Computed values

Calculations on Pd5Ti3 (P4/mmm, tetragonal) (-0.8% equibiaxial strain in (110)) with HSE12s yield a calculated band gap of 0.00 eV.

Calculations on Ga2BN2P (Imm2, orthorhombic) (uniaxial strain ∥ [001]: -1%) with PET-MAD-S 1.6 (machine-learned potential) yield a volume of 11.5 Å³ per atom.

Calculations on Rh4YCa (F-43m, cubic) with DFT-LDA yield a volume of 16.8 Å³ per atom.

Calculations on SnRu3Sc2 (Cmmm, orthorhombic) with rev-vdW-DF2 yield a density of states within about 0.2 eV of the Fermi level of 0.694 states/eV per atom.

With MS-B86bl, we obtain for L21 GaIr2Mn a net magnetic moment of 1.01 μB per atom.

With RPA@r2SCAN, we obtain for AgRbF2 (R-3m, rhombohedral) a formation energy of -1.91 eV per atom.

Calculations on Zn4CdS3Te2 (R3m, rhombohedral) (+0.75% equibiaxial strain in (11-20)) with HSE yield a volume of 24.8 Å³ per atom.

Calculations on GaIn3As2PSb (Pm) with DFT-LDA yield a formation energy of -0.15 eV per atom.

With r²SCAN, we obtain for In2HgSrGe (I4mm, tetragonal) (-2.4% equibiaxial strain in (110)) a density of states within about 0.2 eV of the Fermi level of 0.277 states/eV per atom, an energy relative to the unstrained cell of 5.703 meV/atom and a mean in-plane stress, positive in tension of -1.647 GPa.

Calculations on CdMg3Te4 (P-43m, cubic) (uniaxial strain ∥ [111]: -1.5%) with WC yield a volume of 33.9 Å³ per atom.

With HISS+SOC, we obtain for MoTa3Hf2C6 (P-3m1, trigonal) a calculated band gap of 0.00 eV.

In experiments on unstrained Bi2O3 (cubic), the refractive index is 2.42 (at 589 nm). Calculations on epsilon-Bi2O3 (+3% equibiaxial strain in (100)) with r2SCAN+D3(BJ) yield a mean electronic relative permittivity of 5.066 and a long-wavelength refractive index (mean over directions) of 2.251.

With r²SCAN, we obtain for GaPS2Se2 (C2, monoclinic) (keeping the InPS2Se2 lattice) (remark: without LO-TO splitting) a highest zone-center phonon frequency of 516 cm⁻¹.

Calculations on Pd2SSe (P-4m2) with DFT-LDA yield an elastic Debye temperature of 195.7 K.

Calculations on IrCoNbSi2 (I-4m2, tetragonal) with HSE yield a bulk modulus of 237 GPa.

With MACE-MPA-0 (machine-learned potential), we obtain for Al2TiMg5 (C222, orthorhombic) a volume of 19.9 Å³ per atom.

With MS0, we obtain for YTiB4 (Pmmm) (1 + 1 superlattice) (remark: doubtful: it includes the strain energy of another functional's geometry) a formation energy of -0.71 eV per atom.

Calculations on Zn2CaGeSi (I-4m2, tetragonal) with HSE yield a formation energy of -0.19 eV per atom.

With r²SCAN, we obtain for Zn2Sn2Se3Te (Cm) a mean electron effective mass of 0.35 electron masses.

Calculations on Pd2Ta (Cmcm, orthorhombic) (+1.6% equibiaxial strain in (001)) with HISS+SOC (remark: doubtful) yield a lowest optical phonon at the zone centre (negative if imaginary) of 24.45 cm⁻¹.

Calculations on Ta5Mo2 (R-3m) with DFT-LDA yield a volume of 16.6 Å³ per atom.

Calculations on SnCu2 (Fm-3m, cubic) with HSE yield a density of states within about 0.2 eV of the Fermi level of 0.330 states/eV per atom and a mean Fermi velocity of 12.87 10⁵ m/s.

With G0W0+BSE, we obtain for thortveitite-type Ca2As2O7 a binding energy of the lowest direct exciton of 1.391 eV, an energy of the lowest bright exciton of 5.929 eV and a refractive index at 589 nm with excitons of 1.686.

With r²SCAN, we obtain for Sn5GeSi3C (Cm, monoclinic) (remark: without LO-TO splitting) a highest zone-center phonon frequency of 547 cm⁻¹.

With GGA-PBEsol, we obtain for Ga2AlN3 (P3m1) (at 20 GPa) (remark: without LO-TO splitting) a highest zone-center phonon frequency of 830 cm⁻¹.

Calculations on Mg2ScSn (P4/mmm) with HSE yield a density of states within about 0.2 eV of the Fermi level of 0.292 states/eV per atom, a mean Fermi velocity of 8.075 10⁵ m/s, a shear modulus (Hill average) of 46.21 GPa, a Young's modulus (Hill average) of 110.5 GPa, an elastic constant C11 of 114.7 GPa and an elastic constant C12 of 49.00 GPa.

With r²SCAN, we obtain for BaCu2AsP (I4mm) a resistivity times mean free path, ρλ (along c) of 21.13 10⁻¹⁶ Ω m².

With GGA-PBEsol, we obtain for Hg8S7Se (P3m1) a shear modulus (Hill average) of 15.44 GPa, a Young's modulus (Hill average) of 42.59 GPa, an elastic constant C11 of 80.87 GPa, an elastic constant C12 of 51.91 GPa, an elastic constant C13 of 42.82 GPa and an elastic constant C33 of 91.69 GPa.

With HSE, we obtain for GeSi7 (Cm, monoclinic) a lattice constant a of 12.82 Å, a lattice constant b of 3.867 Å, a lattice constant c of 6.693 Å, a density of 2.737 g/cm³, a mean distance to the nearest neighbour of 2.358 Å and a β of the conventional cell of 100.0 °.

Calculations on NiSnF6 (R-3) (at 10 GPa) with r2SCAN+rVV10 yield a calculated band gap of 3.22 eV.

With SevenNet-l3i5 (machine-learned potential), we obtain for MgLi2Cl4 (Cmmm, orthorhombic) a bulk modulus of 24 GPa.

With r²SCAN, we obtain for Al2Se5 (I4/m) a volume of 25.2 Å³ per atom.